Computed values

Compound  Space group  Method  Electronic density of states near the Fermi level (within about 0.2 eV) [states/eV per atom]
Zr2GaP  No. 63  PBEsol  0.418